Calculated properties

Calculations on As$_{2}$STe$_{2}$ in #166 with TM yield an orientationally averaged effective hole mass (harmonic average) of 0.321 m0.